Task: estimate the DFT-HSE06 result for the strontium monoaluminate(001) surface (No. 5) (Sr-terminated, with O beneath, from the bulk band edges).
Answer: conduction band minimum below the vacuum level 1.12 eV

Task: estimate the DFT-HSE06 result for the As₂BaSrZn(010) surface (No. 36) (Ba-terminated, with As beneath, from the bulk band edges).
Answer: conduction band minimum below the vacuum level 1.52 eV

Task: estimate the DFT-r2SCAN result for the B₆Ba₂O₁₃Zn₂(001) surface (No. 2) (O-terminated, with Zn beneath, from the bulk band edges).
Answer: conduction band minimum below the vacuum level 2.16 eV

Q: What does r2SCAN+U give for the (111) surface of Ba4MnTaO8 (Cmmm) (ending in O over 2 Ba, from the bulk band edges)?
A: The conduction band minimum below the vacuum level is 1.50 eV.

Task: estimate the DFT-HSE06 result for the (101̄1) surface plane of willemite (zinc orthosilicate) (terminated by O (out of 3 O), with Zn, Si, O, Zn (out of ZnO) and 2 O beneath, from the bulk band edges).
Answer: conduction band minimum below the vacuum level 3.94 eV

Task: estimate the DFT-HSE06 result for the Ag₂In₂STe₃(201̄) surface (No. 5) (Ag-terminated, with S beneath, from the bulk band edges).
Answer: conduction band minimum below the vacuum level 4.63 eV

Task: estimate the DFT-HSE06 result for the Ca₃Ga₂N₄(110) surface (No. 15) (Ca-terminated, with N beneath, from the bulk band edges).
Answer: conduction band minimum below the vacuum level 0.04 eV

In experiments on CsI (Pm-3m), the electron affinity is 0.1 eV.
Q: What does DFT-HSE06 give for the CsCl-type caesium iodide(211) surface (No. 221) (CsI-terminated, with CsI beneath, from the bulk band edges)?
A: The conduction band minimum below the vacuum level is 0.84 eV.

Task: estimate the DFT-HSE06 result for the Cu₈O₂₃Sr₁₆(010) surface (No. 2) (terminated by O (out of SrO), with Cu, Sr (out of SrO), O (out of SrO), O, Sr, O, Sr (out of SrO) and Cu beneath, from the bulk band edges).
Answer: conduction band minimum below the vacuum level 2.39 eV

Task: estimate the DFT-HSE06 result for the monoclinic indium orthovanadate(010) surface (No. 12) (terminated by 2 O (out of 6 O), with In, a half-occupied layer of V, 4 O (out of 6 O) and In₂V₂O₄ beneath, from the bulk band edges).
Answer: conduction band minimum below the vacuum level 3.48 eV

Q: What does DFT-r2SCAN give for the (11-20) surface of Ba3AgBiO6 (R-3c) (ending in Ba2O2 over Ba, from the bulk band edges)?
A: The conduction band minimum below the vacuum level is 1.85 eV.

Task: estimate the DFT-r2SCAN result for the F₄KPr(101) surface (No. 62) (F-terminated, with a half-occupied layer of F, K, a half-occupied layer of F and Pr beneath, from the bulk band edges) (remark: 4f levels left out).
Answer: conduction band minimum below the vacuum level 0.18 eV

Q: What does r2SCAN+U give for the (021) surface of BaFe2(P2O7)F2 (Pmmn) (ending in O (out of OF) over 2 O, F (out of OF) and P, from the bulk band edges)?
A: The conduction band minimum below the vacuum level is 3.21 eV.

Task: estimate the DFT-HSE06 result for the BiCa₄OSb(101) surface (No. 107) (CaO-terminated, with Ca beneath, from the bulk band edges).
Answer: conduction band minimum below the vacuum level 1.02 eV

Task: estimate the DFT-r2SCAN result for the calcium pyrovanadate(010) surface (No. 12) (Ca-terminated, with 2 O beneath, from the bulk band edges).
Answer: conduction band minimum below the vacuum level 2.40 eV

Q: What does DFT-HSE06 give for the (130) surface of Ca3As4 (Fdd2) (ending in Ca (out of 3 Ca) over half a plane of As and 2 As, from the bulk band edges)?
A: The conduction band minimum below the vacuum level is 2.80 eV.

Task: estimate the DFT-r2SCAN result for the Nb₄O₅(201) surface (No. 137) (terminated by 2 O, with O, 2 O and Nb beneath, from the bulk band edges).
Answer: conduction band minimum below the vacuum level 3.76 eV

Task: estimate the DFT-HSE06 result for the Br₆DyLiRb₂(100) surface (No. 225) (terminated by a half-occupied layer of Rb₂Br₂, with LiDyBr₄ beneath, from the bulk band edges) (remark: 4f levels left out).
Answer: conduction band minimum below the vacuum level 1.29 eV

Task: estimate the r2SCAN+rVV10 result for the S₄Se₂W₃(0001) surface (No. 156) (Se-terminated, with W, Se and S beneath, from the bulk band edges).
Answer: conduction band minimum below the vacuum level 4.16 eV

Task: estimate the DFT-HSE06 result for the In₂O₆Sr₃(103) surface (No. 139) (Sr-terminated, with 2 O beneath, from the bulk band edges).
Answer: conduction band minimum below the vacuum level 1.64 eV

Q: What does DFT-r2SCAN give for the ClO₃RbU(001) surface (No. 11) (Cl-terminated, with RbO beneath, from the bulk band edges)?
A: The conduction band minimum below the vacuum level is 5.00 eV.

Q: What does DFT-HSE06 give for the Al₃GaP₄(110) surface (No. 215) (GaAlP₂-terminated, with Al₂P₂ beneath, from the bulk band edges)?
A: The conduction band minimum below the vacuum level is 3.84 eV.

Q: What does DFT-HSE06 give for the CrF₆Sr(010) surface (No. 12) (terminated by 2 F, with SrCrF₂ beneath, from the bulk band edges)?
A: The conduction band minimum below the vacuum level is 6.73 eV.

Task: estimate the DFT-HSE06 result for the double perovskite CaO₆Sr₂Te(010) surface (O-terminated, with O and SrO beneath, from the bulk band edges).
Answer: conduction band minimum below the vacuum level 2.15 eV

Q: What does DFT-HSE06 give for the (110) surface of Y4GeO8 (Pnma) (ending in YO over O, from the bulk band edges)?
A: The conduction band minimum below the vacuum level is 0.17 eV.

Q: What does DFT-HSE06 give for the CaH₆KN₃(010) surface (No. 14) (H-terminated, with KNH₃ beneath, from the bulk band edges)?
A: The conduction band minimum below the vacuum level is 0.72 eV.

Q: What does r2SCAN+rVV10 give for the C₈H₁₂Cu₂O₈P₂(011) surface (No. 14) (terminated by a half-occupied layer of H, with 3 H beneath, from the bulk band edges)?
A: The conduction band minimum below the vacuum level is 4.70 eV.

Q: What does DFT-HSE06 give for the (110) surface of Cs2GeCl6 (Fm-3m) (ending in 2 Cl over Cs2GeCl2, from the bulk band edges)?
A: The conduction band minimum below the vacuum level is 4.53 eV.

Task: estimate the r2SCAN+rVV10 result for the Ba₅Bi₃(101̄1) surface (No. 193) (terminated by a half-occupied layer of Ba, with Bi, Ba, BaBi, Ba, Bi, 2 Ba and Bi beneath, from the bulk band edges).
Answer: conduction band minimum below the vacuum level 2.73 eV

Task: estimate the DFT-HSE06 result for the BaMgPSbSr(130) surface (No. 36) (Sr-terminated, with Mg beneath, from the bulk band edges).
Answer: conduction band minimum below the vacuum level 1.98 eV

Q: What does DFT-r2SCAN give for the InS₆Sm₃(010) surface (No. 58) (Sm-terminated, with S and S beneath, from the bulk band edges) (remark: 4f levels left out)?
A: The conduction band minimum below the vacuum level is 3.78 eV.

Task: estimate the r2SCAN+rVV10 result for the C₁₄H₁₀Li₂O₆(001) surface (No. 14) (H-terminated, with H, H and O beneath, from the bulk band edges).
Answer: conduction band minimum below the vacuum level 3.46 eV